Q: What does transition-state theory on ωB97M-V//r²SCAN+rVV10 give for the reaction OH* + ethanedithiol → C2H5S2* + H2O (ethanedithiol = 1,2-ethanedithiol) on SiOCH model surface of methylated a-SiO2 (2.8 Si-CH3/nm², 1.4 OH/nm²) (1.45 nm² slab cell, gas phase at 10 Pa) (remark: r2SCAN+rVV10 missed its lab check on sticking probabilities; a lower path may exist; one patch of a glass that a learned potential made; the slab may have a lower form; with estimated vibrations)?
A: The activation energy for reaction out of the adsorbed state from the Arrhenius equation at 250 °C is 1.84 eV, the lg(k/s⁻¹) for the reaction starting from the adsorbed state, 250 °C is -5.9, the log10(k_−1/s⁻¹) for the reverse step at 250 °C is 2.5 and the base-10 logarithm of the reactive sticking coefficient, 250 °C is -15.5.

Q: What does transition-state theory on r²SCAN+rVV10 give for the reaction N-H* + MoOF4 → N-MoOF3* + HF on amorphous Si3N4 with 4.3×10¹⁴ cm⁻² NH2 and 4.3×10¹⁴ cm⁻² NH (1.16 nm² slab cell, gas phase at 10 Pa) (remark: this method missed its lab check on sticking probabilities; an electron probably moves on adsorption; its edge-sharing tetrahedra may be unusually reactive; one patch of a glass that a learned potential made; the slab has a lower form; with estimated vibrations)?
A: The activation energy for reaction out of the adsorbed state from the Arrhenius equation at 250 °C is 0.82 eV, the log10 of the pre-exponential factor for the reaction from the adsorbed state in s⁻¹ at 250 °C is 14.1 and the lg(k/s⁻¹) for the reaction starting from the adsorbed state, 250 °C is 6.2.

Q: What does transition-state theory on r²SCAN+rVV10 give for the reaction HfCp(NMe2)3 → C11H22HfN3* + H* (by C-H scission; HfCp(NMe2)3 = (cyclopentadienyl)tris(dimethylamido)hafnium) at a full inhibitor layer of thiophene (bound by thiophene → C4H4S*; 2.5 per nm²), less one molecule per cell, on bare Ru(0001) (1.57 nm² cell, gas at 10 Pa) (remark: not checked against measurements; with estimated vibrations)?
A: The activation energy for reaction out of the adsorbed state from the Arrhenius equation at 250 °C is 0.36 eV, the log10 of the pre-exponential factor for the reaction from the adsorbed state in s⁻¹ at 250 °C is 13.1, the lg(k/s⁻¹) for the reaction starting from the adsorbed state, 250 °C is 9.7, the log10(k_−1/s⁻¹) for the reverse step at 250 °C is 10.6 and the base-10 logarithm of the reactive sticking coefficient, 250 °C is -1.0.

Task: estimate the transition-state theory on r²SCAN+rVV10 result for the reaction [C4H10O3P]H* + Hf(NMe2)4 → [C4H10O3P]Hf(NMe2)3* + HNMe2 (Hf(NMe2)4 = tetrakis(dimethylamido)hafnium) at a full inhibitor layer of butylphosphonic acid (bound by BuPO3H2 + OH* → PC4H10O3* + H2O; 3.3 per nm²) on amorphous HfO2 with 6.7 OH/nm² (1.19 nm² slab cell, gas phase at 10 Pa) (remark: not checked against measurements; from a constrained structure, not a true saddle; one patch of a glass that a learned potential made; the top may be a constrained point on the way into the layer; with estimated vibrations).
Answer: activation energy for reaction out of the adsorbed state from the Arrhenius equation at 250 °C 0.35 eV, log10 of the pre-exponential factor for the reaction from the adsorbed state in s⁻¹ at 250 °C 7.5, lg(k/s⁻¹) for the reaction starting from the adsorbed state, 250 °C 4.1, log10(k_−1/s⁻¹) for the reverse step at 250 °C 4.6 and base-10 logarithm of the reactive sticking coefficient, 250 °C -8.5